Relaxed structures from a DFT study of Al on Ge's site at the Lomer edge dislocation in Ge (Fd-3m)

They can include metastable forms and reference structures, such as a clean host or a free molecule. Learned potentials proposed many of the starting structures, and made any amorphous part.

The defect in the dipole's cell (AlGe559), relaxed in r2SCAN:
560
Lattice="19.962 -20.1924 -2.0262 19.9653 20.1924 1.9898 0 0 16.0607" pbc="T T T"
Ge 20.047 -18.037 -0.018
Ge 18.168 -16.553 -0.018
Ge 22.151 -16.592 -0.021
Ge 20.493 -12.272 -0.02
Ge 24.504 -12.27 -0.024
Ge 16.593 -12.21 -0.015
Ge 12.662 -12.084 -0.013
Ge 10.646 -10.765 -0.009
Ge 14.669 -10.763 -0.014
Ge 18.565 -10.791 -0.017
Ge 22.501 -10.821 -0.023
Ge 26.571 -10.844 -0.025
Ge 8.643 -6.775 -0.007
Ge 12.64 -6.774 -0.012
Ge 16.521 -6.607 -0.015
Ge 20.4 -6.487 -0.022
Ge 24.432 -6.456 -0.033
Ge 28.563 -6.292 -0.023
Ge 32.661 -6.31 -0.035
Ge 10.641 -5.478 -0.008
Ge 6.777 -5.269 -0.007
Ge 14.508 -5.267 -0.011
Ge 18.36 -5.055 -0.018
Ge 22.342 -5.03 -0.02
Ge 26.389 -4.954 -0.01
Ge 34.818 -4.956 -0.03
Ge 30.629 -4.768 -0.005
Ge 9.395 -1.314 -0.009
Ge 11.888 -1.314 -0.008
Ge 5.634 -0.824 -0.003
Ge 15.649 -0.823 -0.015
Ge 1.603 -0.747 -0.001
Ge 19.688 -0.746 -0.017
Ge 23.741 -0.692 -0.013
Ge 37.489 -0.692 -0.035
Ge 27.819 -0.553 -0.008
Ge 33.38 -0.557 -0.025
Ge 19.68 -19.445 1.989
Ge 22.336 -15.158 1.987
Ge 18.357 -15.134 1.989
Ge 20.395 -13.7 1.987
Ge 24.426 -13.737 1.984
Ge 16.521 -13.582 1.992
Ge 10.643 -9.428 1.998
Ge 14.666 -9.423 1.993
Ge 18.567 -9.396 1.99
Ge 22.505 -9.368 1.984
Ge 26.575 -9.338 1.982
Ge 30.608 -9.33 1.979
Ge 8.628 -8.106 2.001
Ge 12.659 -8.105 1.996
Ge 16.594 -7.978 1.993
Ge 20.495 -7.916 1.987
Ge 24.503 -7.915 1.983
Ge 28.585 -7.817 1.981
Ge 10.64 -4.176 1.999
Ge 6.866 -3.906 2.001
Ge 14.416 -3.905 1.996
Ge 18.169 -3.637 1.988
Ge 22.158 -3.589 1.984
Ge 26.299 -3.482 1.981
Ge 34.959 -3.489 1.976
Ge 30.622 -3.212 1.979
Ge 8.868 -2.602 1.999
Ge 12.414 -2.603 2
Ge 5.189 -2.221 2.004
Ge 16.095 -2.219 1.993
Ge 20.051 -2.155 1.99
Ge 24.093 -2.128 1.986
Ge 37.151 -2.113 1.972
Al 28.28 -1.968 1.984
Ge 32.98 -1.992 1.976
Ge 8.273 1.97 2.002
Ge 13.012 1.969 1.995
Ge 4.105 2.111 2.006
Ge 17.184 2.109 1.992
Ge 21.209 2.152 1.988
Ge 25.164 2.209 1.984
Ge 36.06 2.218 1.974
Ge 28.84 2.597 1.977
Ge 32.379 2.597 1.98
Ge 10.642 3.239 1.998
Ge 6.302 3.495 2.001
Ge 14.985 3.492 1.996
Ge 19.103 3.596 1.993
Ge 23.094 3.634 1.99
Ge 26.839 3.903 1.983
Ge 34.381 3.903 1.977
Ge 30.61 4.175 1.98
Ge 8.621 7.83 1.999
Ge 12.669 7.827 1.997
Ge 16.75 7.918 1.994
Ge 20.76 7.918 1.99
Ge 24.661 7.98 1.985
Ge 28.595 8.104 1.982
Ge 10.645 9.339 1.999
Ge 14.683 9.344 1.996
Ge 18.751 9.369 1.993
Ge 22.688 9.398 1.987
Ge 26.589 9.424 1.985
Ge 24.731 13.581 1.985
Ge 16.827 13.741 1.993
Ge 20.856 13.7 1.99
Ge 22.895 15.133 1.989
Ge 18.917 15.159 1.991
Ge 20.048 -18.037 3.997
Ge 18.169 -16.552 3.996
Ge 22.152 -16.592 3.994
Ge 20.494 -12.272 3.996
Ge 24.504 -12.27 3.991
Ge 16.593 -12.21 3.999
Ge 12.662 -12.085 4.001
Ge 10.647 -10.764 4.006
Ge 14.668 -10.764 4.001
Ge 18.566 -10.791 3.998
Ge 22.502 -10.82 3.992
Ge 26.571 -10.844 3.989
Ge 8.643 -6.775 4.008
Ge 12.64 -6.773 4.003
Ge 16.521 -6.607 4
Ge 20.4 -6.487 3.994
Ge 24.431 -6.457 3.998
Ge 28.562 -6.291 3.985
Ge 32.661 -6.311 3.992
Ge 10.642 -5.478 4.007
Ge 6.777 -5.269 4.008
Ge 14.508 -5.267 4.004
Ge 18.36 -5.054 3.996
Ge 22.343 -5.03 3.991
Ge 26.388 -4.955 3.972
Ge 34.818 -4.956 3.982
Ge 30.63 -4.768 3.963
Ge 9.395 -1.314 4.006
Ge 11.888 -1.314 4.007
Ge 5.634 -0.824 4.012
Ge 15.649 -0.823 4
Ge 1.603 -0.747 4.013
Ge 19.688 -0.745 3.996
Ge 23.741 -0.693 3.984
Ge 37.489 -0.692 3.979
Ge 27.817 -0.551 3.973
Ge 33.38 -0.558 3.976
Ge 7.862 0.553 4.01
Ge 13.421 0.553 4.003
Ge 3.759 0.693 4.013
Ge 17.53 0.691 4
Ge 21.582 0.743 3.995
Ge 25.622 0.825 4.006
Ge 35.608 0.82 3.98
Ge 29.345 1.32 4.003
Ge 31.841 1.31 3.987
Ge 10.644 4.776 4.006
Ge 6.436 4.958 4.009
Ge 14.853 4.955 4.003
Ge 18.917 5.031 3.999
Ge 22.897 5.054 3.995
Ge 26.745 5.267 3.988
Ge 34.475 5.267 3.983
Ge 30.613 5.48 3.985
Ge 8.593 6.31 4.007
Ge 12.695 6.308 4.005
Ge 16.826 6.45 4.002
Ge 20.859 6.489 3.998
Ge 24.734 6.609 3.993
Ge 28.614 6.774 3.99
Ge 32.612 6.777 3.984
Ge 14.682 10.848 4.003
Ge 18.75 10.822 4.001
Ge 22.688 10.793 3.994
Ge 26.587 10.765 3.992
Ge 24.661 12.21 3.993
Ge 16.75 12.274 4.002
Ge 20.76 12.273 3.997
Ge 12.673 12.368 4.004
Ge 19.103 16.594 3.999
Ge 23.082 16.551 3.996
Ge 21.206 18.037 3.996
Ge 19.681 -19.444 6.004
Ge 22.337 -15.158 6.002
Ge 18.358 -15.134 6.004
Ge 20.396 -13.7 6.002
Ge 24.426 -13.737 5.999
Ge 16.523 -13.581 6.007
Ge 10.643 -9.427 6.013
Ge 14.666 -9.422 6.007
Ge 18.566 -9.396 6.006
Ge 22.502 -9.372 6.003
Ge 26.575 -9.339 5.997
Ge 30.608 -9.332 5.995
Ge 8.629 -8.106 6.016
Ge 12.66 -8.105 6.012
Ge 16.594 -7.978 6.007
Ge 20.495 -7.916 6.002
Ge 24.5 -7.922 6.001
Ge 28.586 -7.817 5.989
Ge 10.641 -4.177 6.014
Ge 6.865 -3.907 6.016
Ge 14.418 -3.906 6.011
Ge 18.172 -3.637 6.003
Ge 22.162 -3.594 5.998
Ge 26.282 -3.489 5.985
Ge 34.945 -3.492 5.99
Ge 30.601 -3.236 5.983
Ge 8.868 -2.603 6.014
Ge 12.415 -2.603 6.015
Ge 5.188 -2.221 6.019
Ge 16.097 -2.219 6.008
Ge 20.054 -2.153 6.004
Ge 24.082 -2.107 5.996
Ge 37.143 -2.11 5.987
Ge 32.97 -1.969 5.988
Ge 28.234 -1.935 5.992
Ge 8.274 1.97 6.017
Ge 13.012 1.969 6.011
Ge 4.106 2.111 6.021
Ge 17.183 2.109 6.007
Ge 21.208 2.153 6.001
Ge 25.154 2.224 5.999
Ge 36.062 2.219 5.987
Ge 28.845 2.625 5.996
Ge 32.384 2.601 5.99
Ge 10.642 3.24 6.013
Ge 6.302 3.495 6.016
Ge 14.984 3.492 6.011
Ge 19.102 3.596 6.008
Ge 23.087 3.643 6.008
Ge 26.835 3.912 6
Ge 34.385 3.906 5.992
Ge 30.621 4.189 6
Ge 8.621 7.83 6.015
Ge 12.67 7.827 6.012
Ge 16.75 7.918 6.01
Ge 20.76 7.918 6.005
Ge 24.661 7.981 5.999
Ge 28.595 8.105 5.996
Ge 10.646 9.339 6.013
Ge 14.682 9.344 6.011
Ge 18.751 9.369 6.008
Ge 22.688 9.398 6.002
Ge 26.589 9.425 6
Ge 24.731 13.581 6
Ge 16.827 13.741 6.01
Ge 20.856 13.7 6.006
Ge 22.895 15.133 6.003
Ge 18.917 15.16 6.006
Ge 20.048 -18.037 8.012
Ge 18.17 -16.551 8.011
Ge 22.152 -16.592 8.009
Ge 20.492 -12.274 8.012
Ge 24.504 -12.27 8.006
Ge 16.594 -12.21 8.015
Ge 12.665 -12.079 8.018
Ge 10.647 -10.763 8.021
Ge 14.672 -10.76 8.017
Ge 18.566 -10.792 8.014
Ge 22.5 -10.823 8.009
Ge 26.572 -10.844 8.004
Ge 8.643 -6.775 8.024
Ge 12.64 -6.774 8.019
Ge 16.521 -6.607 8.015
Ge 20.4 -6.488 8.009
Ge 24.434 -6.448 8.005
Ge 28.56 -6.303 8.001
Ge 32.657 -6.306 8
Ge 10.642 -5.479 8.022
Ge 6.777 -5.269 8.024
Ge 14.509 -5.267 8.019
Ge 18.36 -5.055 8.012
Ge 22.342 -5.029 8.007
Ge 34.814 -4.954 7.998
Ge 26.404 -4.946 7.998
Ge 30.608 -4.767 7.995
Ge 9.395 -1.314 8.022
Ge 11.888 -1.315 8.022
Ge 5.634 -0.824 8.027
Ge 15.649 -0.823 8.015
Ge 1.603 -0.747 8.029
Ge 19.687 -0.746 8.011
Ge 23.732 -0.692 8.005
Ge 37.49 -0.692 7.994
Ge 27.834 -0.553 8.01
Ge 33.385 -0.553 7.995
Ge 7.862 0.553 8.025
Ge 13.421 0.553 8.018
Ge 3.759 0.693 8.028
Ge 17.529 0.692 8.015
Ge 21.576 0.748 8.011
Ge 25.608 0.829 8.008
Ge 35.614 0.824 7.996
Ge 29.361 1.323 7.999
Ge 31.855 1.318 8.001
Ge 10.644 4.776 8.021
Ge 6.437 4.958 8.024
Ge 14.852 4.955 8.018
Ge 18.916 5.031 8.014
Ge 22.894 5.059 8.012
Ge 26.744 5.272 8.005
Ge 34.477 5.269 7.999
Ge 30.618 5.487 8.005
Ge 8.593 6.31 8.022
Ge 12.695 6.308 8.02
Ge 16.825 6.451 8.018
Ge 20.856 6.492 8.015
Ge 24.733 6.613 8.01
Ge 28.615 6.776 8.006
Ge 32.617 6.782 8.003
Ge 14.684 10.846 8.021
Ge 18.751 10.822 8.016
Ge 22.688 10.793 8.01
Ge 26.587 10.766 8.007
Ge 24.661 12.21 8.008
Ge 16.751 12.273 8.017
Ge 20.76 12.273 8.012
Ge 12.675 12.364 8.02
Ge 19.097 16.594 8.014
Ge 23.08 16.551 8.011
Ge 21.203 18.037 8.011
Ge 19.681 -19.444 10.02
Ge 22.337 -15.158 10.017
Ge 18.357 -15.136 10.021
Ge 20.394 -13.702 10.018
Ge 24.426 -13.738 10.014
Ge 16.523 -13.581 10.023
Ge 10.643 -9.427 10.029
Ge 14.667 -9.422 10.025
Ge 18.566 -9.396 10.021
Ge 22.505 -9.367 10.015
Ge 26.574 -9.34 10.012
Ge 30.608 -9.332 10.01
Ge 8.628 -8.106 10.032
Ge 12.66 -8.104 10.027
Ge 16.595 -7.977 10.024
Ge 20.495 -7.916 10.018
Ge 24.505 -7.914 10.013
Ge 28.584 -7.82 10.011
Ge 10.641 -4.177 10.029
Ge 6.865 -3.907 10.031
Ge 14.418 -3.906 10.026
Ge 18.172 -3.638 10.018
Ge 22.161 -3.596 10.015
Ge 26.277 -3.49 10.011
Ge 34.946 -3.493 10.007
Ge 30.609 -3.239 10.009
Ge 8.868 -2.602 10.029
Ge 12.415 -2.603 10.03
Ge 5.188 -2.221 10.034
Ge 16.097 -2.219 10.024
Ge 20.054 -2.152 10.02
Ge 24.078 -2.105 10.016
Ge 37.144 -2.109 10.003
Ge 28.244 -1.958 10.013
Ge 32.975 -1.966 10.006
Ge 8.273 1.969 10.032
Ge 13.012 1.969 10.026
Ge 4.105 2.111 10.036
Ge 17.183 2.109 10.022
Ge 21.207 2.153 10.019
Ge 25.158 2.221 10.015
Ge 36.062 2.22 10.004
Ge 28.841 2.609 10.007
Ge 32.385 2.604 10.01
Ge 10.642 3.239 10.028
Ge 6.302 3.495 10.031
Ge 14.984 3.492 10.026
Ge 19.101 3.597 10.023
Ge 23.087 3.642 10.02
Ge 26.837 3.91 10.013
Ge 34.387 3.908 10.007
Ge 30.615 4.182 10.01
Ge 8.621 7.829 10.03
Ge 12.669 7.827 10.028
Ge 16.75 7.917 10.026
Ge 20.759 7.92 10.021
Ge 24.66 7.984 10.016
Ge 28.595 8.107 10.012
Ge 10.645 9.338 10.028
Ge 14.683 9.342 10.027
Ge 18.749 9.37 10.024
Ge 22.687 9.4 10.018
Ge 26.589 9.426 10.016
Ge 24.731 13.581 10.015
Ge 16.825 13.741 10.024
Ge 20.855 13.7 10.021
Ge 22.894 15.133 10.019
Ge 18.915 15.16 10.021
Ge 20.048 -18.037 12.028
Ge 18.169 -16.552 12.028
Ge 22.152 -16.592 12.024
Ge 20.492 -12.274 12.025
Ge 24.504 -12.27 12.021
Ge 16.593 -12.21 12.031
Ge 12.661 -12.085 12.034
Ge 10.646 -10.764 12.037
Ge 14.668 -10.764 12.032
Ge 18.565 -10.792 12.029
Ge 22.5 -10.823 12.021
Ge 26.571 -10.844 12.02
Ge 8.643 -6.775 12.039
Ge 12.64 -6.773 12.034
Ge 16.522 -6.606 12.031
Ge 20.4 -6.488 12.024
Ge 24.434 -6.449 12.021
Ge 28.56 -6.303 12.02
Ge 32.657 -6.306 12.017
Ge 10.642 -5.478 12.037
Ge 6.777 -5.269 12.039
Ge 14.509 -5.267 12.034
Ge 18.361 -5.054 12.028
Ge 22.342 -5.029 12.025
Ge 34.814 -4.954 12.015
Ge 26.403 -4.947 12.025
Ge 30.609 -4.768 12.023
Ge 9.395 -1.314 12.037
Ge 11.888 -1.315 12.037
Ge 5.633 -0.824 12.042
Ge 15.649 -0.823 12.03
Ge 1.602 -0.747 12.044
Ge 19.687 -0.746 12.028
Ge 23.732 -0.692 12.027
Ge 37.49 -0.692 12.011
Ge 27.835 -0.552 12.016
Ge 33.385 -0.553 12.016
Ge 7.862 0.553 12.04
Ge 13.421 0.553 12.034
Ge 3.759 0.693 12.043
Ge 17.529 0.692 12.031
Ge 21.576 0.748 12.028
Ge 25.608 0.829 12.025
Ge 35.613 0.824 12.012
Ge 29.362 1.323 12.017
Ge 31.855 1.318 12.018
Ge 10.644 4.775 12.036
Ge 6.437 4.957 12.04
Ge 14.852 4.955 12.034
Ge 18.917 5.03 12.031
Ge 22.894 5.059 12.026
Ge 26.744 5.272 12.019
Ge 34.477 5.269 12.016
Ge 30.618 5.487 12.013
Ge 8.593 6.309 12.037
Ge 12.695 6.307 12.035
Ge 16.826 6.449 12.033
Ge 20.856 6.492 12.029
Ge 24.733 6.612 12.022
Ge 28.615 6.776 12.02
Ge 32.616 6.781 12.013
Ge 14.682 10.848 12.034
Ge 18.75 10.822 12.031
Ge 22.687 10.794 12.026
Ge 26.587 10.766 12.023
Ge 24.661 12.211 12.023
Ge 16.749 12.274 12.032
Ge 20.759 12.273 12.028
Ge 12.67 12.369 12.035
Ge 19.097 16.593 12.029
Ge 23.079 16.55 12.027
Ge 21.202 18.037 12.026
Ge 19.68 -19.445 14.035
Ge 22.336 -15.158 14.032
Ge 18.357 -15.135 14.036
Ge 20.395 -13.7 14.033
Ge 24.426 -13.738 14.029
Ge 16.521 -13.582 14.039
Ge 10.643 -9.428 14.043
Ge 14.666 -9.423 14.038
Ge 18.566 -9.397 14.036
Ge 22.502 -9.372 14.027
Ge 26.575 -9.339 14.028
Ge 30.608 -9.332 14.025
Ge 8.628 -8.106 14.047
Ge 12.659 -8.105 14.042
Ge 16.593 -7.978 14.038
Ge 20.494 -7.916 14.033
Ge 24.5 -7.922 14.026
Ge 28.586 -7.817 14.033
Ge 10.641 -4.176 14.044
Ge 6.865 -3.907 14.046
Ge 14.418 -3.905 14.041
Ge 18.172 -3.637 14.034
Ge 22.162 -3.594 14.032
Ge 26.282 -3.489 14.036
Ge 34.945 -3.491 14.024
Ge 30.601 -3.237 14.035
Ge 8.868 -2.602 14.044
Ge 12.415 -2.603 14.045
Ge 5.188 -2.221 14.05
Ge 16.097 -2.219 14.039
Ge 20.055 -2.153 14.037
Ge 24.082 -2.107 14.037
Ge 37.143 -2.11 14.018
Ge 32.97 -1.969 14.024
Ge 28.234 -1.936 14.033
Ge 8.273 1.969 14.047
Ge 13.012 1.969 14.041
Ge 17.183 2.109 14.038
Ge 21.208 2.153 14.036
Ge 25.153 2.224 14.032
Ge 36.061 2.219 14.022
Ge 28.845 2.624 14.02
Ge 32.384 2.601 14.029
Ge 10.642 3.239 14.044
Ge 6.302 3.495 14.047
Ge 14.984 3.492 14.042
Ge 19.102 3.596 14.039
Ge 23.086 3.643 14.033
Ge 26.835 3.911 14.026
Ge 34.386 3.906 14.023
Ge 30.621 4.188 14.02
Ge 8.621 7.829 14.045
Ge 12.67 7.827 14.042
Ge 16.751 7.917 14.039
Ge 20.76 7.917 14.036
Ge 24.661 7.98 14.031
Ge 28.595 8.105 14.028
Ge 10.645 9.338 14.044
Ge 14.683 9.343 14.041
Ge 18.751 9.368 14.039
Ge 22.688 9.398 14.033
Ge 26.589 9.425 14.031
Ge 24.731 13.582 14.031
Ge 16.825 13.741 14.04
Ge 20.855 13.7 14.036
Ge 22.894 15.133 14.034
Ge 18.915 15.16 14.037
Ge 4.105 2.111 14.051
Ge 13.421 0.553 16.049
Ge 17.53 0.691 16.046
Ge 21.581 0.743 16.044
Ge 25.624 0.825 16.026
Ge 35.608 0.82 16.028
Ge 29.346 1.318 16.013
Ge 31.842 1.311 16.033
Ge 14.853 4.955 16.049
Ge 18.917 5.031 16.046
Ge 22.897 5.054 16.043
Ge 26.745 5.266 16.037
Ge 34.475 5.267 16.031
Ge 30.614 5.48 16.034
Ge 16.825 6.45 16.048
Ge 20.859 6.489 16.045
Ge 24.735 6.609 16.039
Ge 28.614 6.773 16.036
Ge 32.612 6.777 16.032
Ge 14.684 10.846 16.047
Ge 18.751 10.821 16.046
Ge 22.688 10.793 16.04
Ge 26.587 10.765 16.038
Ge 24.661 12.21 16.038
Ge 16.751 12.273 16.047
Ge 20.76 12.272 16.043
Ge 19.097 16.594 16.045
Ge 23.08 16.551 16.042
Ge 21.203 18.037 16.041
Ge 7.862 0.553 16.055
Ge 3.759 0.693 16.059
Ge 10.644 4.776 16.052
Ge 6.436 4.958 16.055
Ge 8.593 6.31 16.053
Ge 12.695 6.308 16.05
Ge 12.674 12.365 16.05
